Relaxed structures from a DFT study of a free-standing 1.12 nm thick (101) film of CuAl2 (I4/mcm); 18 atomic layers, both faces Al-terminated and cut 0.34 Å above the next Cu layer, with 4.3 O atoms/nm² adsorbed in an ordered layer on the top face

They can include metastable forms, forms that only their symmetry keeps from distorting, and reference structures, such as a clean host or a free molecule. Many lattices were held, and may come from another functional.

A film (12 Al, 6 Cu and 1 O atoms), relaxed in PBEsol:
19
Lattice="4.8699 0 0 1.1798 4.7248 0 0 0 25" pbc="T T F"
Al 4.27 1.8 7.585
Cu 1.809 1.47 7.845
Al 1.808 3.982 8.176
Al 4.298 4.619 9.354
Cu 3.053 2.435 9.748
Al 0.632 1.781 10.092
Al 1.798 4.068 11.246
Cu 4.235 3.408 11.599
Al 2.98 1.198 11.94
Al 0.62 1.806 13.092
Cu 5.423 4.319 13.472
Al 2.97 3.647 13.783
Al 3.051 1.223 14.972
Cu 0.626 0.604 15.257
Al 5.362 2.982 15.719
Al 3.077 3.706 16.767
Cu 1.928 1.294 17.325
O 1.39 3.326 17.385
Al 4.305 0.412 17.504

A film (12 Al, 6 Cu and 1 O atoms), relaxed in PBEsol:
19
Lattice="4.8699 0 0 1.1798 4.7248 0 0 0 25" pbc="T T F"
Al 4.349 1.801 7.494
Cu 1.89 1.482 7.769
Al 1.882 3.989 8.105
Al 4.383 4.626 9.287
Cu 3.149 2.441 9.673
Al 0.722 1.789 10.008
Al 1.909 4.079 11.164
Cu 4.351 3.395 11.538
Al 3.112 1.191 11.867
Al 0.769 1.757 13.039
Cu 5.528 4.34 13.406
Al 3.043 3.617 13.712
Al 3.084 1.219 14.994
Cu 0.69 0.505 15.324
Al 5.131 3.097 15.442
Cu 2.157 0.855 17.31
O 5.242 3.079 17.276
Al 4.523 1.391 17.548
Al 2.185 3.425 17.472

A film (12 Al, 6 Cu and 1 O atoms), relaxed in PBEsol:
19
Lattice="4.8699 0 0 1.1798 4.7248 0 0 0 25" pbc="T T F"
Al 4.236 1.763 7.555
Cu 1.784 1.482 7.843
Al 1.782 3.995 8.201
Al 4.275 4.63 9.367
Cu 3.043 2.445 9.742
Al 0.616 1.79 10.079
Al 1.798 4.082 11.25
Cu 4.229 3.406 11.603
Al 2.978 1.197 11.926
Al 0.624 1.813 13.111
Cu 5.411 4.325 13.475
Al 2.974 3.659 13.82
Al 2.962 1.244 14.937
Cu 0.551 0.583 15.302
Al 5.249 3.117 15.734
Cu 1.847 1.599 17.192
Al 2.742 3.827 17.271
Al 4.149 0.89 17.466
O 0.675 0.263 18.358

A film (12 Al, 6 Cu and 1 O atoms), relaxed in r2SCAN:
19
Lattice="4.8699 0 0 1.1798 4.7248 0 0 0 25" pbc="T T F"
Al 4.231 1.705 7.561
Cu 1.781 1.508 7.832
Al 1.777 4.015 8.233
Al 4.262 4.652 9.38
Cu 3.047 2.461 9.732
Al 0.615 1.808 10.067
Al 1.805 4.085 11.247
Cu 4.237 3.41 11.599
Al 2.982 1.204 11.923
Al 0.626 1.811 13.11
Cu 5.416 4.321 13.473
Al 2.977 3.65 13.805
Al 2.968 1.229 14.928
Cu 0.56 0.574 15.302
Al 5.268 3.105 15.726
Cu 1.867 1.604 17.179
Al 2.721 3.841 17.316
Al 4.138 0.856 17.453
O 0.645 0.271 18.37

A film (12 Al, 6 Cu and 1 O atoms), relaxed in PBEsol:
19
Lattice="4.8699 0 0 1.1798 4.7248 0 0 0 25" pbc="T T F"
Al 4.227 1.71 7.58
Cu 1.77 1.405 7.86
Al 1.769 3.917 8.201
Al 4.264 4.559 9.373
Cu 3.028 2.369 9.751
Al 0.605 1.715 10.099
Al 1.795 4.006 11.271
Cu 4.227 3.337 11.601
Al 2.978 1.127 11.947
Al 0.616 1.724 13.114
Cu 5.415 4.252 13.489
Al 2.975 3.576 13.814
Al 2.942 1.157 14.926
Cu 0.548 0.456 15.373
Al 5.377 2.991 15.648
Al 3.103 3.659 17.031
Cu 1.6 1.382 17.266
Al 4.09 0.885 17.551
O 3.13 2.278 18.181

A film (12 Al, 6 Cu and 1 O atoms), relaxed in r2SCAN:
19
Lattice="4.8699 0 0 1.1798 4.7248 0 0 0 25" pbc="T T F"
Al 4.2 1.575 7.589
Cu 1.748 1.387 7.862
Al 1.744 3.896 8.249
Al 4.229 4.556 9.401
Cu 3.023 2.36 9.746
Al 0.592 1.723 10.093
Al 1.792 3.998 11.275
Cu 4.218 3.335 11.606
Al 2.973 1.126 11.952
Al 0.61 1.731 13.114
Cu 5.414 4.257 13.487
Al 2.973 3.579 13.815
Al 2.948 1.151 14.926
Cu 0.554 0.458 15.377
Al 5.408 2.99 15.625
Al 3.139 3.687 16.998
Cu 1.626 1.391 17.261
Al 4.117 0.969 17.538
O 3.15 2.337 18.161
